monoclinic BaTiF5 [#15], neutral vacant fluorine site (VF) (site 1 of 3), pure-element reservoirs, 42-atom supercell by SevenNet-0 (machine-learned potential) → defect formation energy 5.71 eV